First-principles data

r2SCAN meta-GGA gives Hf$_2$AlGe$_3$ (hafnium aluminum germanide) (Amm2, orthorhombic) a plasma frequency of 3.81 eV, a v$_F$,rms of 6.52 ×10⁵ m/s, a ρ·λ of 23.4 ×10⁻¹⁶ Ω m², a lowest plasma frequency ω$_p$ of 2.96 eV, an ω$_p$,max of 4.93 eV and a ρλ along the most favorable axis of 15.2 ×10⁻¹⁶ Ω m².

r2SCAN meta-GGA gives Na2PmYS4 (P2/m) (remark: 4f levels left out) an energy above hull (E$_{hull}$) of 4 meV atom⁻¹ and a crystal density of 3.62 g/cm³.

r2SCAN meta-GGA predicts that Mg4MnS5 (C2/m) has a Mg–S nearest-neighbor distance of 2.60 Å and a Mn–S nearest-neighbor distance of 2.60 Å.

r2SCAN+rVV10 gives RbAu2SbSe4 (I222) a computed E$_g$ (direct) of 0.77 eV and a computed band gap with SOC of 0.75 eV.